Calculated properties

Crystal	Space group	System	Theory	Remark	Result
amorphous SiO2 with 4.1 OH/nm²	-	reaction O-H* + Hf(NMe2)4 → O-Hf(NMe2)3* + HNMe2 (Hf(NMe2)4 = tetrakis(dimethylamido)hafnium) at a full inhibitor layer of bis(dimethylamino)dimethylsilane (bound by SiMe2(NMe2)2 + H* → SiC4H12N* + C2H7N; 2.1 per nm²), less one molecule per cell,, supercell area 1.45 nm², p_gas = 10 Pa	transition-state theory on rev-vdW-DF2//r2SCAN+rVV10	not checked against measurements; from a constrained structure, not a true saddle; one patch of a glass that a learned potential made; the reference layer relaxed to a lower form; the slab has a lower form; with estimated vibrations	log10 of the net rate per site in s⁻¹ at 150 °C, for this reaction in the absence of competing ones -1.0; log10 of the net rate per site in s⁻¹ at 250 °C, for this reaction in the absence of competing ones -1.8; log10 of the net rate per site in s⁻¹ at 350 °C, for this reaction in the absence of competing ones -2.4
amorphous HfO2 with 6.7 OH/nm²	-	reaction O-H* + HfI4 → O-HfI3* + HI at a full inhibitor layer of acetylacetone (enol) (bound by Hacac + OH* → C5H7O2* + H2O; 3.3 per nm²), less one molecule per cell,, A = 1.19 nm² per cell	rev-vdW-DF2//r2SCAN+rVV10	not checked against measurements; an unconfirmed saddle; one patch of a glass that a learned potential made	E_TS relative to the separated reactants 0.18 eV; barrier height measured from the adsorbed state 1.13 eV; change in transition-state energy due to the inhibitor (inhibited − uninhibited, most favorable site on each) 1.90 eV
Si-rich a-SiN:H with 13 at.% H (Si52N56H16 model)	-	reaction Si-N + H2O → Si-OH + H-N of one molecule with one Si-N bond, reaction at the bond whose TS lies lowest of those examined	rev-vdW-DF2 on r2SCAN+rVV10 geometries	barely checked against measurements; the glass is a bond-switching model; probably about 0.2 eV too low, to judge by coupled cluster on molecules	energy barrier relative to the most stable pre-reaction complex at the bond 0.43 eV
the reaction SiH3SiH2* → SiH3* + SiH2* on Mo(321)	-	-	harmonic transition-state theory on RPBE//rev-vdW-DF2	the barrier may be far too high, as the path may not begin at the reactant's lowest pose	log10 k_b (s⁻¹ per site, unit coverages) at 300 °C -3.4
one In atom on free-standing monolayer h-BN with a six-atom hole (one ring) whose 6 rim atoms each carry one H	-	-	r2SCAN+rVV10	not checked against measurements	penetration barrier through the sheet from the landing site 1.42 eV
gas-phase reaction Mn(CF3)(CO)5 → Mn(CO)5 + CF3	-	-	ωB97M-V//PBE0-D3(BJ)	-	BDE_298 258.2 kJ mol⁻¹; ΔG (298 K, 1 bar) 207 kJ mol⁻¹; ΔG (500 K, 1 bar) 172 kJ mol⁻¹; ΔG (700 K, 1 bar) 137 kJ mol⁻¹
aqueous half-reaction [Pd(OH)2(H2O)4]²⁺ + 2 H⁺ + 2 e⁻ ⇌ [Pd(H2O)4]²⁺ + 2 H2O	-	-	ωB97M-V/SMD//B3LYP-D4 with 12 explicit outer waters	the method's mean absolute error on like measurements is 0.19 V; a structure keeps a stray imaginary mode	E°_red (vs. SHE) 1.72 V
(2×1) Si(100) with H on every dimer atom, one each	-	etch step (*Si)2(*SiH)SiH + HF(g) → (*Si)2SiHF + *SiH2 (HF breaking the Si-Si dimer bond), surface area of 1.18 nm² per cell	RPBE//r2SCAN+rVV10	not checked against measurements	binding energy of the reactant on the surface before reaction (negative if bound) 0.04 eV; reaction energy from the separated reactants to the product -0.75 eV
β-Si3N4	P63/m	Mg on Si's site next to interstitial O, in its lowest form at each charge	DD-r2SCAN	the supercell may bias an open shell's anisotropy; not checked against measurements	lowest of the three principal elastic dipole components, charge -1, Fermi level pinned to the VBM (positive = lattice dilation) 16.0 eV; intermediate principal component of the defect elastic dipole in charge state -1, Fermi energy at the valence-band maximum, positive for a defect that expands the host 20.0 eV; maximum eigenvalue of the elastic dipole tensor P_ij for q = -1 and E_F = E_VBM (positive = expansive) 24.5 eV
gas-phase dissociative ionization e⁻ + MoMeCl → MoMe + Cl⁺ + 2 e⁻	-	-	B2GP-PLYP-D3(BJ)//ωB97X-D3(BJ)	not checked against measurements	thermodynamic threshold (T = 0 K) 16.95 eV
amorphous In-Ga-Zn-O (In:Ga:Zn = 3:1:2)	-	O atom (bonded to 1 In and 2 Ga; 2.52 Å from the defect) at interstitial H (charge +1; as a hydroxyl; nearest metals Ga at 2.7 Å, In at 2.8 Å, In at 2.8 Å, In at 2.8 Å and Zn at 2.9 Å)	LAK on r2SCAN geometries	such values missed their lab check; a learned potential made the glass; includes a lasting rearrangement of the glass	¹⁷O QCC (C_Q) 3.97 MHz
F adsorbed on clean TiN(100), coverage 16.8 nm⁻²	-	reaction HF(g) → F(surface) + 1/2 H2(g), surface area of 0.71 nm² per cell	rev-vdW-DF2//r2SCAN+rVV10	not checked against measurements; a rebuilt layer, which a real surface needn't reach; the slab may be too thin	mean energy change of the reaction on going from zero to this coverage -0.97 eV
gas-phase dissociation ZrCl2(NMe2) → ZrCl2 + NMe2	-	-	r2SCAN-D4//ωB97X-D3(BJ)	not checked against measurements	BDE(0 K) 3.96 eV
Si-terminated CoSi2(111) with an adlayer of CO	-	in-plane cell area 1.12 nm²	r2SCAN+rVV10//rev-vdW-DF2	not checked against measurements	mean adsorption energy per adsorbate at 0.9 per nm² (negative values mean binding) -1.75 eV; mean adsorption energy per adsorbate at 3.6 per nm² (negative values mean binding) -1.58 eV; mean adsorption energy per adsorbate at 5.4 per nm² (negative values mean binding) -1.38 eV; mean adsorption energy per adsorbate at 8.1 per nm² (negative values mean binding) -1.12 eV; mean adsorption energy per adsorbate at 9.9 per nm² (negative values mean binding) -1.02 eV; mean adsorption energy per adsorbate at 11.7 per nm² (negative values mean binding) -0.93 eV
amorphous gallium-zinc oxide (1:2 Ga:Zn)	-	Zn atom (bonded to 3 O; to 4 O without the defect; 1.52 Å from the defect) at an O vacancy (charge 0; the missing O was bonded to 1 Ga and 3 Zn; nearest metals Zn at 1.5 Å, Ga at 1.7 Å, Zn at 2.0 Å, Zn at 3.1 Å and Zn at 3.2 Å)	LAK on r2SCAN geometries	such values missed their lab check; a learned potential made the glass	⁶⁷Zn quadrupole coupling C_Q (eQV_zz/h) 35.0 MHz
pseudomorphic Re on bare c-TaN(100)	-	-	DFT-PBEsol	the same calculation in r2SCAN+rVV10 missed its lab check on wetting; a layer relaxed to another structure in this method; includes a change of the substrate itself; a form with a torn or sheared substrate is lower; a soft, vacancy-free slab, unlike the real crystal; the slab's layers can slide, which moves energies by 0.2 eV	energy per atom to add ML 3, referenced to strain-free bulk metal 0.21 eV
Co single atom on defective free-standing 1H-MoSe2 monolayer with a four-atom vacancy (1 Mo + 3 neighbouring Se) cut from the upper side	-	adsorbed from above, 77-atom sheet supercell	r2SCAN+rVV10	-	ε_HOMO relative to E_vac on the atom's side -5.18 eV; E_LUMO vs. vacuum level on the side with the atom -4.58 eV
the gas-phase reaction Hf(CH3O)(MeCp)2(CH3) + cyclo[OSiH2OSiH2] → Hf(OSiH2OSiH2OCH3)(MeCp)2(CH3)	-	second reactant: a molecular model of a siloxane ring of two Si; surface modeled: silica	ωB97M-V//ωB97X-D3(BJ)	-	Eckart tunneling coefficient of the highest-lying transition state at 100 °C 1; Eckart tunneling coefficient of the highest-lying transition state at 200 °C 1; Eckart tunneling coefficient of the highest-lying transition state at 300 °C 1; Eckart tunneling coefficient of the highest-lying transition state at 400 °C 1
gas-phase ion-pair dissociation e⁻ + TiOBr2 → TiOBr⁺ + Br⁻ + e⁻	-	-	PBE0-D3(BJ)//ωB97X-D3(BJ)	not checked against measurements	thermodynamic threshold (T = 0 K) 8.58 eV
surface reaction CH3CH2CH2CH3_ads → CH3CH2CH2CH2_ads + H_ads on Al3Sc(111), Al/Sc termination	-	-	r2SCAN+rVV10//rev-vdW-DF2	the same calculation in rev-vdW-DF2 missed its lab check	energy barrier for the surface reaction from the adsorbed initial state 1.32 eV; E_TS relative to the gas-phase reactant 0.90 eV
cyclo[CCCH2CHCCHCHCH2](ads) + O(ads) → cyclo[CCCH2CHCCCHCH2](ads) + OH(ads) on Rh(211)	-	-	r2SCAN+rVV10//rev-vdW-DF2	not checked against measurements; the slab's lower magnetic state isn't used	Δ_rE for separately adsorbed species -0.52 eV
first-order saddle point on the gas-phase ligand-exchange pathway from NbF5 + Si2H6 to NbHF4 + SiH3SiH2F	-	on the singlet potential energy surface	ωB97X-D3(BJ)	-	imaginary frequency magnitude 284 cm-1; length of the additional Nb-Si bond between the two reactants 3.05 Å; bond order (Mayer) of the additional Nb···Si bonding interaction between the reactants 0.20; Hirshfeld charge of the first reactant fragment 0.00 e
otherwise H-terminated 4H-SiC(0001) with bilayer steps	-	reaction C2H4(g) → C2H4* (addition to dangling bonds; one C atom bonds to the bare site) at a bare C atom at a step's edge, neighbouring C site occupied by H, cell area 2.62 nm²	r2SCAN+rVV10	this method missed its lab check on barriers	ΔE‡ (from the adsorbed state) 0.33 eV; E_TS relative to separated reactants 0.08 eV; reverse activation energy 0.61 eV; max(E_j − E_i) over all states i and later states j of the reaction path 0.33 eV
cubic Ca-Cu-In compound CaCu4In	F-43m	-	RPBE	not checked against measurements	combined area of the spin-up and spin-down Fermi surfaces 25.6 Å⁻²; average Fermi velocity 6.25 ×10⁵ m/s; Fermi-level DOS per atom 0.506 states/(eV atom)